Simulation summary

wurtzite CoO(0001) with 5.7 bridging OH per nm² (a model of cobalt's native oxide), carrying the product of RuCp2 → C10H9Ru* + H* (by C-H scission, and then H2O leaves to the gas, taking the surface's OH with it), H2 adsorbed, 1.40 nm² cell by r2SCAN+rVV10 (remark: the precursor's own reaction is doubtful) -> shortest distance from the molecule's H to the surface's Co 2.95 Å, net Bader charge of the adsorbed molecule -0.01 e